Calculations on Al$_{2}$NP [No. 156] (at p = 20 GPa) with PBEsol yield a volume of 13.1 Å³ per atom. Calculations on NbRuCo [No. 74] (biaxially strained by -2% in the (100) plane) with PBEsol yield a lattice constant a of 4.878 Å, a lattice constant b of 4.881 Å, a lattice constant c of 6.761 Å, a density of 10.44 g/cm³, a mean distance to the nearest neighbour of 2.540 Å and a shortest distance from Co to its first shell of neighbours of 2.415 Å.